Relaxed structures from a DFT study of a recoiling Se atom in WSe2; 2H polytype, bonded to 3 W, 168-atom cell at 0 K, at r2SCAN+rVV10's lattice, 47° from pointing at a bonded neighbour, on a line that passes 0.2 Å from the Se atom 3.3 Å ahead

They can include metastable forms, forms that only their symmetry keeps from distorting, and reference structures, such as a clean host or a free molecule. Many lattices were held, and may come from another functional. Learned potentials proposed many of the starting structures, and made any amorphous part.

A supercell (112 Se and 56 W atoms), relaxed in r2SCAN:
168
Lattice="-1.6527 8.5876 -13.1797 4.9581 8.5876 13.1797 16.5269 5.7251 0" pbc="T T T"
Se 0 9.542 -11.55
Se 3.305 9.542 -11.55
Se 8.263 12.404 -11.55
Se 11.569 12.404 -11.55
W 0 7.634 -9.885
W 1.653 10.496 -9.885
W 4.958 10.496 -9.885
W 8.263 10.497 -9.885
W 9.916 13.359 -9.885
W 13.222 13.359 -9.885
Se 1.653 6.679 -8.22
Se 0 9.542 -8.22
Se 3.305 9.542 -8.22
Se 6.611 9.542 -8.22
Se 9.916 9.542 -8.22
Se 4.958 12.404 -8.22
Se 8.263 12.404 -8.22
Se 11.569 12.404 -8.22
Se 14.874 12.404 -8.22
Se 13.222 15.267 -8.22
Se 1.653 4.771 -4.96
Se 3.305 7.634 -4.96
Se 6.611 7.634 -4.96
Se 9.916 7.634 -4.96
Se 1.653 10.496 -4.96
Se 4.958 10.496 -4.96
Se 8.263 10.496 -4.96
Se 11.569 10.496 -4.96
Se 14.874 10.496 -4.96
Se 3.305 13.359 -4.96
Se 6.611 13.359 -4.96
Se 9.916 13.359 -4.96
Se 13.221 13.359 -4.96
Se 16.527 13.359 -4.96
Se 8.263 16.221 -4.96
Se 11.569 16.221 -4.96
Se 14.874 16.221 -4.96
Se 16.527 19.084 -4.96
W 0 3.816 -3.295
W 3.305 3.816 -3.294
W 1.653 6.679 -3.295
W 4.958 6.679 -3.295
W 8.263 6.679 -3.295
W 11.569 6.679 -3.295
W 3.305 9.541 -3.295
W 6.611 9.542 -3.295
W 9.916 9.542 -3.295
W 13.222 9.541 -3.295
W 1.653 12.404 -3.295
W 4.958 12.404 -3.295
W 8.263 12.404 -3.295
W 11.569 12.404 -3.295
W 14.875 12.404 -3.295
W 3.306 15.267 -3.295
W 6.611 15.266 -3.295
W 9.916 15.266 -3.295
W 13.221 15.266 -3.295
W 16.527 15.266 -3.295
W 11.569 18.129 -3.295
W 14.874 18.129 -3.295
Se 0 1.909 -1.63
Se 1.653 4.771 -1.63
Se 4.958 4.771 -1.63
Se 8.263 4.771 -1.63
Se 3.305 7.634 -1.63
Se 6.611 7.634 -1.63
Se 9.916 7.634 -1.63
Se 13.222 7.634 -1.63
Se 1.653 10.496 -1.63
Se 4.958 10.496 -1.63
Se 8.263 10.496 -1.63
Se 11.569 10.496 -1.63
Se 14.874 10.496 -1.63
Se 3.305 13.359 -1.63
Se 6.611 13.359 -1.63
Se 9.916 13.359 -1.63
Se 13.222 13.359 -1.63
Se 16.527 13.359 -1.63
Se 4.958 16.221 -1.63
Se 8.263 16.221 -1.63
Se 11.569 16.221 -1.63
Se 14.874 16.221 -1.63
Se 13.221 19.084 -1.63
Se 16.527 19.084 -1.63
Se 3.305 3.817 1.63
Se 6.611 3.817 1.63
Se 4.958 6.679 1.63
Se 8.263 6.679 1.63
Se 11.569 6.679 1.63
Se 14.874 6.679 1.63
Se 3.305 9.542 1.63
Se 6.611 9.542 1.63
Se 9.916 9.542 1.63
Se 13.222 9.542 1.63
Se 16.527 9.542 1.63
Se 4.958 12.404 1.63
Se 8.263 12.404 1.63
Se 11.569 12.404 1.63
Se 14.874 12.404 1.63
Se 18.18 12.404 1.63
Se 6.611 15.267 1.63
Se 9.916 15.267 1.63
Se 13.222 15.267 1.63
Se 16.527 15.267 1.63
Se 11.569 18.129 1.63
Se 14.874 18.129 1.63
Se 18.18 18.129 1.63
Se 19.832 20.992 1.63
W 4.958 4.771 3.295
W 8.263 4.771 3.295
W 3.305 7.634 3.294
W 6.611 7.634 3.295
W 9.916 7.634 3.295
W 13.222 7.634 3.295
W 16.527 7.634 3.295
W 4.958 10.496 3.295
W 8.263 10.496 3.295
W 11.569 10.497 3.295
W 14.874 10.497 3.294
W 18.18 10.497 3.295
W 6.611 13.359 3.295
W 9.916 13.359 3.295
W 13.221 13.359 3.295
W 16.527 13.359 3.295
W 8.264 16.222 3.295
W 11.569 16.222 3.295
W 14.874 16.221 3.295
W 18.179 16.221 3.295
W 16.527 19.084 3.295
W 19.832 19.084 3.295
Se 3.305 3.817 4.96
Se 4.958 6.679 4.96
Se 8.263 6.679 4.96
Se 11.569 6.679 4.96
Se 3.305 9.542 4.96
Se 6.611 9.542 4.96
Se 9.916 9.542 4.96
Se 13.222 9.542 4.96
Se 16.527 9.542 4.96
Se 4.958 12.404 4.96
Se 8.263 12.404 4.96
Se 11.569 12.404 4.96
Se 14.874 12.404 4.96
Se 18.18 12.404 4.96
Se 9.916 15.267 4.96
Se 13.222 15.267 4.96
Se 16.527 15.267 4.96
Se 18.18 18.129 4.96
Se 6.611 7.634 8.22
Se 4.958 10.496 8.22
Se 8.263 10.496 8.22
Se 11.569 10.496 8.22
Se 14.874 10.496 8.22
Se 9.916 13.359 8.22
Se 13.221 13.359 8.22
Se 16.527 13.359 8.22
Se 19.832 13.359 8.22
Se 18.18 16.221 8.22
W 6.611 9.542 9.885
W 9.916 9.542 9.885
W 11.569 12.404 9.885
W 14.874 12.404 9.885
W 18.18 12.404 9.885
W 19.832 15.266 9.885
Se 8.264 10.496 11.55
Se 11.569 10.496 11.55
Se 16.527 13.359 11.55
Se 19.832 13.359 11.55

A supercell after a recoil (112 Se and 56 W atoms), relaxed in r2SCAN:
168
Lattice="-1.6527 8.5876 -13.1797 4.9581 8.5876 13.1797 16.5269 5.7251 0" pbc="T T T"
Se 0.047 9.641 -11.541
Se 3.363 9.636 -11.531
Se 8.315 12.483 -11.527
Se 11.597 12.515 -11.542
W 0.056 7.721 -9.903
W 1.7 10.58 -9.873
W 5.006 10.583 -9.859
W 8.307 10.583 -9.861
W 9.959 13.443 -9.857
W 13.265 13.443 -9.88
Se 1.695 6.724 -8.258
Se 14.935 12.439 -8.264
Se 0.049 9.612 -8.212
Se 3.345 9.622 -8.203
Se 6.658 9.626 -8.192
Se 9.988 9.615 -8.233
Se 4.988 12.512 -8.218
Se 8.299 12.495 -8.197
Se 11.626 12.467 -8.214
Se 13.278 15.339 -8.197
Se 6.637 7.689 -4.953
Se 4.946 10.581 -4.956
Se 3.295 7.699 -4.937
Se 9.978 7.687 -4.895
Se 1.548 10.579 -4.897
Se 8.304 10.563 -4.95
Se 11.646 10.558 -4.88
Se 9.965 13.434 -4.946
Se 3.281 13.465 -4.872
Se 6.621 13.454 -4.931
Se 13.309 13.503 -4.878
Se 16.491 13.499 -4.861
Se 8.289 16.303 -4.906
Se 11.705 16.287 -4.904
Se 16.493 19.104 -4.85
Se 1.628 4.828 -4.833
Se 14.912 10.564 -4.8
W 8.285 6.739 -3.269
W 4.975 6.752 -3.283
W 3.299 9.616 -3.284
W 6.622 9.614 -3.304
W 9.94 9.615 -3.255
W 4.972 12.473 -3.271
W 8.294 12.48 -3.292
W 11.601 12.5 -3.252
W 9.969 15.333 -3.273
W 3.322 3.888 -3.195
W 11.57 6.748 -3.151
W 1.672 6.772 -3.226
W 1.632 12.457 -3.216
W 14.885 12.512 -3.181
W 3.315 15.339 -3.151
W 6.636 15.333 -3.229
W 13.354 15.399 -3.191
W 16.428 15.403 -3.186
W 14.892 18.068 -3.175
W 11.628 18.177 -3.242
W 13.245 9.619 -3.141
W 0.017 3.992 -3.048
Se 8.282 4.838 -1.594
Se 5.014 4.861 -1.596
Se 3.348 7.728 -1.611
Se 6.625 7.714 -1.632
Se 9.881 7.724 -1.565
Se 1.651 10.535 -1.584
Se 4.975 10.555 -1.633
Se 8.265 10.574 -1.631
Se 11.548 10.607 -1.563
Se 3.329 13.379 -1.566
Se 6.648 13.401 -1.61
Se 9.933 13.436 -1.614
Se 13.216 13.484 -1.557
Se 16.559 13.484 -1.554
Se 8.324 16.275 -1.59
Se 11.615 16.269 -1.585
Se 13.264 19.125 -1.564
Se 1.737 4.913 -1.489
Se 14.849 10.638 -1.452
Se 5.017 16.218 -1.477
Se 16.504 19.092 -1.526
Se 0.047 1.994 -1.401
Se 13.162 7.731 -1.425
Se 14.885 16.286 -1.43
Se 3.322 9.613 1.435
Se 5.048 6.699 1.5
Se 6.737 9.6 1.452
Se 18.163 12.429 1.526
Se 8.358 12.514 1.547
Se 5.022 12.571 1.454
Se 16.489 15.33 1.529
Se 18.191 18.287 1.506
Se 3.35 3.877 1.62
Se 6.677 3.873 1.628
Se 8.351 6.731 1.597
Se 10.022 9.607 1.589
Se 16.554 9.606 1.636
Se 11.632 12.485 1.63
Se 14.891 12.469 1.63
Se 13.237 15.348 1.637
Se 6.678 15.411 1.586
Se 9.975 15.371 1.633
Se 14.893 18.227 1.63
Se 19.872 21.125 1.601
Se 11.631 6.754 1.654
Se 14.914 6.77 1.655
Se 13.277 9.614 1.655
Se 11.614 18.215 1.659
W 5.072 10.62 3.025
W 3.351 7.626 3.091
W 18.146 16.355 3.094
W 6.656 7.725 3.177
W 8.332 10.578 3.178
W 16.577 13.445 3.234
W 6.67 13.465 3.176
W 19.885 19.163 3.182
W 5.015 4.857 3.254
W 8.309 4.852 3.297
W 9.966 7.722 3.282
W 13.27 7.716 3.328
W 16.575 7.715 3.312
W 11.621 10.58 3.298
W 14.924 10.575 3.312
W 18.217 10.579 3.267
W 9.971 13.447 3.27
W 13.266 13.445 3.304
W 8.314 16.309 3.296
W 11.613 16.307 3.318
W 14.912 16.297 3.268
W 16.58 19.175 3.263
Se 3.338 9.618 4.494
Se 6.637 9.663 4.778
Se 5.032 12.456 4.778
Se 3.356 3.926 4.94
Se 4.988 6.809 4.854
Se 8.268 6.799 4.915
Se 9.925 9.643 4.924
Se 8.283 12.473 4.872
Se 14.951 12.507 4.948
Se 18.261 12.519 4.875
Se 16.617 15.367 4.876
Se 18.26 18.179 4.86
Se 11.597 6.773 4.98
Se 13.266 9.634 4.983
Se 16.59 9.631 4.968
Se 11.604 12.49 4.96
Se 9.953 15.334 4.964
Se 13.283 15.354 4.968
Se 4.161 10.101 6.608
Se 11.612 10.543 8.269
Se 14.961 10.486 8.295
Se 8.25 10.552 8.345
Se 9.915 13.399 8.27
Se 13.268 13.4 8.257
Se 16.575 13.43 8.337
Se 6.602 7.741 8.356
Se 19.819 13.449 8.431
Se 18.222 16.264 8.436
Se 4.991 10.586 8.724
W 14.903 12.448 9.949
W 11.605 12.463 9.918
W 9.959 9.616 9.953
W 18.18 12.438 10.035
W 6.712 9.568 10.12
W 19.784 15.295 10.185
Se 11.627 10.564 11.594
Se 8.373 10.587 11.689
Se 16.506 13.401 11.662
Se 19.832 13.342 11.753
